DFT-r2SCAN predicts that Bi3O4I in P4/mmm has an effective mass of electrons of 0.24 m_0.
rVV10 gives C4H4I2ZnN2 in Imma (at 6 GPa) an effective mass of electrons of 0.80 m_0.